First-principles data

When the etch step (*N)2SiF2 + HF(g) + iPrOH(g) → (*N)SiF3 + *NH + CH3(CH(CH3)(OH))(g) (HF breaking the Si-N back bond, with iPrOH as the proton's relay; once the site has reacted with 1 HF; the site also has a dative bond to *NH2) on (0001) face of beta-Si₃N₄ carrying 6.0 NH₂ and 6.0 NH groups per square nanometer (in-plane cell area of 1.50 nm²) is calculated with rev-vdW-DF2//r2SCAN+rVV10 (remark: not checked against measurements; a lower adsorbed state, with the proton already passed, may exist), the E(slab with both reactants co-adsorbed) − E(slab) − ΣE(isolated molecules) is -1.51 eV.
We ran r2SCAN on r2SCAN+rVV10 geometries on a c-HfO₂ (111) slab in vacuum (Fm-3m, 5 cation layers) (in-plane lattice relaxed, with areas as cut, bare, held to its symmetry) (remark: not checked against measurements; keeps its phase only while its symmetry is held) and found that its surface formation energy (mean of both faces) is 1.0 J/m², its energy measured from that of the bulk P21/c monoclinic structure is 499.3 meV per cation and its absolute difference in E_vac between the top and bottom surfaces is 0.00 eV.
When AlMe2Cl adsorbed on bare β-Ga2O3(010) (coverage 0.73 per nm², intact) is calculated with RPBE-D3//r2SCAN+rVV10 (remark: not checked against measurements; the surface is metastable, as it has a lower form; at best metastable, as a reacted form is lower in r2SCAN+rVV10), the adsorption energy relative to half a free dimethylaluminum chloride molecule, [AlMe2Cl]2 is -1.71 eV.
We ran rev-vdW-DF2 on an adlayer of TiCp on Al-terminated Al3Ti(110) (A = 1.4 nm²) and found that its work function at a coverage of 0.7 per nm² is 4.09 eV, its layer-averaged Bader charge of the adsorbates at a surface density of 0.7 nm⁻² is 0.56 e, its work function at a coverage of 2.1 per nm² is 3.91 eV, its layer-averaged Bader charge of the adsorbates at a surface density of 2.1 nm⁻² is 0.42 e, its work function at a coverage of 2.9 per nm² is 3.87 eV and its layer-averaged Bader charge of the adsorbates at a surface density of 2.9 nm⁻² is 0.38 e.
We ran r²SCAN on Hf₀.₅Zr₀.₅O₂:Gd,Sc (antipolar Pbca, Gd = 6.25% of cations, Sc = 6.25% of cations, compensating V_O = 3.12% of O sites) (σ = 0, single SQS configuration, Hf₁₄Zr₁₄Gd₂Sc₂O₆₂) (remark: not checked against measurements) and found that its short lattice constant of the pseudocubic cell is 5.071 Å, its intermediate axis length of the pseudocubic unit cell is 5.114 Å and its max(a_pc, b_pc, c_pc) is 5.241 Å.
When an F atom (bonded to Si of the surface; one of 2 alike) of reacted SF6 (split into F4S (with no bond to the surface) and 2 × F (on Si)) on Si(100)-(2×1) with two H atoms per dimer, one at each end (coverage 0.85 × 10¹⁴ cm⁻²) is calculated with r2SCAN on r2SCAN+rVV10 geometries (remark: other products may be lower), the ground-state partial charge on F from Bader analysis is -0.86 e, the final-state Bader charge of F, including the core-hole charge is -0.06 e, the number of electrons gained by the adsorbate on core-hole formation from Bader analysis, which overestimates the charge transfer is 0.17 and the initial-state ΔBE(F 1s) range across like atoms (max − min) is 0.06 eV.
We ran a collision-limit estimate on PBE0-D3(BJ) with Lindemann falloff on the gas-phase reaction IrCl(CO)3 → IrCl(CO)2 + CO (remark: not checked against measurements) and found that its log10(k_max / s⁻¹) at 300 °C in 100 Pa N₂, with k_max an upper bound on the rate constant is 2.1.
When Si₃H₈(ads) → SiH₃SiH₂(ads) + SiH₃(ads) on PtSi(011) with Si termination, axes b < a < c is calculated with RPBE//rev-vdW-DF2, the saddle-point energy with respect to the gaseous reactant is 1.15 eV.
We ran PBEsol ΔSCF on r2SCAN+rVV10 geometries on a C atom (bonded to H, 2 C and Ru, and to Ir of the surface) of intact adsorbed Ru(EtCp)2 on Ir(111)-(2×2) with 0.25 ML of O in fcc sites (coverage 0.98 × 10¹⁴ cm⁻²) (remark: not checked against measurements; partly dissociated, with a bond stretched by over 18%) and found that its E_B(C 1s) + Φ(adsorbate-free surface) − E_B(C 1s of C bonded to H, 2 C and Ru in gaseous Ru(EtCp)2, heavy neighbors at 1.43, 1.43 and 2.18 Å) is 0.77 eV.
We ran ωB97M-V//ωB97X-D3(BJ) on the Sb(NH₂)₂⁺ + NH₂ dissociation channel of isolated Sb(NH₂)₃⁺ (remark: not checked against measurements) and found that its ΔE_diss(0 K) is 1.17 eV.
We ran r²SCAN on the N_O defect in a-In-Ga-Zn-O with a cation ratio of In:Ga:Zn = 1:4:1 (on a threefold-coordinated O site with Ga neighbors at 1.88, 1.89 and 2.00 Å in the pristine host) (remark: a learned potential made the glass; not checked against measurements, and a related check on crystals missed; a single hole may be bound too weakly; one site in one model; may include the glass's own relaxation; includes a lasting rearrangement of the glass) and found that its transition level ε(0/+1) measured down from the CBM is 1.30 eV and its transition level ε(0/+1) measured from the VBM is 0.59 eV.
We ran B3LYP-D4/C-PCM on the third transition state in the aqueous cleavage of the Si-O bond of Si(OH)3-OHf(OH)3 (a cluster model of a silicate of Hf) by OH⁻ (3 further explicit waters, etchant at 1 mol/L, associative path; at this point: Si-O breaks) and found that its silicon–oxygen separation along the bond to the leaving group is 2.297 Å and its unsigned wavenumber of the imaginary mode is 174 1/cm.
When Mn on Zn's site in wurtzite ZnO (space group P63mc) (net spin 4 μB at charge +1 and 5 μB at charge 0) is calculated with r2SCAN + one-dimensional multiphonon theory with HSE06 coupling (remark: other routes probably dominate; such values missed their lab check badly, and real capture can be far faster), the σ_n (direct multiphonon, 300 K, q = +1) is 9.5e-17 cm².
We ran rev-vdW-DF2 on the RuH(PF₃)₃* fragmentation step giving RuH(PF₃)₂* + PF₃* on an Ru(0001) slab (remark: this method missed its lab check; an earlier saddle may be higher) and found that its reaction barrier measured from the adsorbed reactant is 0.40 eV.
We ran ωB97M-V/SMD//B3LYP-D4 with no outer waters on aqueous [Hg(C3H3O4)(OH)(H2O)2] (distorted seesaw, singlet, ligand bound by 1 carboxyl O, protonated at carboxyl O; ligand, in any protonation state: malonate) and found that its Wiberg bond index (WBI) for Hg–O(carboxyl) is 0.32 and its Hg-OH bond order (Wiberg) is 0.47.
We ran r2SCAN + Boltzmann transport with a constant mean free path on tetragonal LaPdGa₆ (space group P4/mmm) (after r2SCAN structural relaxation) (remark: this method missed its lab check; so anisotropic that a polycrystal's value can lie far from the mean) and found that its apparent carrier concentration from the magnitude of the mean Hall coefficient at 295 K is 0.956 ×10²² cm⁻³ and its carrier Hall mobility normalised to a mean free path of 1 nm at 295 K is 3.74 cm² V⁻¹ s⁻¹.